{"formula": "fluorite-type CoSi2", "sg": "Fm-3m", "xc": "LAK", "density of electronic states g(E) within roughly 0.4 eV on either side of the Fermi level [states/eV per atom]": 0.333}
{"formula": "ZrBe", "sg": "C2/m", "xc": "PET-OMAD-S (machine-learned potential)", "bulk modulus B [GPa]": 97}
{"formula": "tetragonal GeO2", "case": "(100) slab, film 8.9 angstroms in thickness", "xc": "PBE+D3", "remark": "doubtful: it includes the strain energy of another functional's geometry", "surface energy γ [J/m^2]": 1.1}
{"formula": "TiNiSi4", "sg": "R-3m", "xc": "SevenNet-l3i5 (machine-learned potential)", "E_f [eV atom⁻¹]": -0.4}